Simulation summary

4H-silicon carbide, Ta atom occupying a Si lattice site, 4H polytype, charge -1, spin 1, on the quasi-cubic site of Si, about C3v symmetry, nucleus: C with 3 Si at 1.86 Å and 1 Ta at 2.21 Å, 2.21 Å from the atom with the most spin by HSE -> principal ¹³C hyperfine value (smallest in size) -13.1 MHz, principal ¹³C hyperfine value (middle in size) -13.1 MHz, principal ¹³C hyperfine value (largest in size) -13.5 MHz, core-polarization part of the isotropic ¹³C hyperfine coupling 0.97 MHz
carbon (space group Fd-3m), substitutional Tc dopant, charge +1, spin 1, about Td symmetry, nucleus: C with 4 C at 1.54 to 1.56 Å, 2.96 Å from the atom with the most spin, mean of 12 alike by HSE -> principal ¹³C hyperfine value (smallest in size) 0.54 MHz, principal ¹³C hyperfine value (middle in size) -1.52 MHz, principal ¹³C hyperfine value (largest in size) -1.62 MHz, core-polarization part of the isotropic ¹³C hyperfine coupling 0.13 MHz